DFT results

With r²SCAN, we obtain for BaAg4 (space group Fmmm, orthorhombic) a wavelength (dip in reflectance) of 630 nm and a reflectance (dip in reflectance) of 58 %.

With r²SCAN, we obtain for Sc3Al (space group Pm-3m, cubic) a wavelength (dip in reflectance) of 400 nm and a reflectance (dip in reflectance) of 38 %.

With r²SCAN, we obtain for TaV4W3 (space group Pmmm, orthorhombic) a wavelength (dip in reflectance) of 410 nm and a reflectance (dip in reflectance) of 52 %.

Calculations on Zr2PdGa (space group P4/mmm, tetragonal) with r²SCAN yield a wavelength (dip in reflectance) of 430 nm and a reflectance (dip in reflectance) of 39 %.

With r2SCAN+rVV10, we obtain for Sn3S4 (space group R-3m, rhombohedral) a wavelength (dip in reflectance) of 700 nm and a reflectance (dip in reflectance) of 20 %.

With r²SCAN, we obtain for Ti4CSe5 (space group C2/m, monoclinic) a wavelength (dip in reflectance) of 470 nm and a reflectance (dip in reflectance) of 31 %.

With r²SCAN, we obtain for Hf3Zr3TiN8 (space group R-3m, rhombohedral) a wavelength (dip in reflectance) of 530 nm and a reflectance (dip in reflectance) of 3 %.

With r²SCAN, we obtain for Zr3RhIr2Zn3 (space group P-62m) a wavelength (dip in reflectance) of 630 nm and a reflectance (dip in reflectance) of 46 %.

With r²SCAN, we obtain for Sr3Mg3Sn8 (space group Immm, orthorhombic) a wavelength (dip in reflectance) of 720 nm and a reflectance (dip in reflectance) of 58 %.

Calculations on La3Ni3Bi4 (space group I-43d, cubic) with r²SCAN yield a wavelength (dip in reflectance) of 410 nm and a reflectance (dip in reflectance) of 42 %.

Calculations on BaAgIn2Ge (space group I4mm, tetragonal) with r²SCAN yield a wavelength (dip in reflectance) of 490 nm and a reflectance (dip in reflectance) of 56 %.

With r²SCAN, we obtain for V3MnAl2 (space group P4mm) a wavelength (dip in reflectance) of 480 nm and a reflectance (dip in reflectance) of 51 %.